Computed values

TiSiO4 (space group C2/m, monoclinic), [010] axis strained by +3%, remaining dimensions unchanged | r2SCAN | average distance from each atom to its closest neighbor 1.813 angstrom | minimum first-shell coordination distance d_min of Ti 1.911 angstrom | longest Ti bond length in the first coordination shell 1.963 angstrom
Co2Pt5NiSi8 (space group Cm), +2% uniaxial strain along [100] | MACE-MPA-0 (machine-learned potential) | cell volume per atom 14.1 Å³/atom
SnPtCdLi (space group F-43m, cubic) | PET-MAD-S 1.6 (machine-learned potential) | bulk modulus B_0 98 GPa
WMoS3Se (space group P3m1) | r2SCAN+rVV10 | computed minimum direct band gap 1.240 eV
AlInMgO4 (space group R3m, rhombohedral), [1-100] axis strained by +2%, remaining dimensions unchanged | SevenNet-0 (machine-learned potential) | energy relative to the unstrained structure 3.225 meV per atom | axial stress under uniaxial loading (tensile positive) 4.418 GPa
TiTaC2 (space group R-3m) | r2SCAN | near-Fermi-level density of states (DOS, window half-width ≈ 0.2 eV) 0.258 states/eV per atom
Sb2Te3, sheet, in-plane uniaxial ε = +4%, ⊥ shortest lattice translation | LDA | harmonic average of the effective mass of holes over crystal directions 0.302 m0 | energy relative to the unstrained structure 2.496 meV per atom | σ_2D (uniaxial, tensile positive) 0.493 N/m
Pt3CoAl4 (space group R3) | PET-OMat-S (machine-learned potential) | formation energy per atom -0.89 eV/atom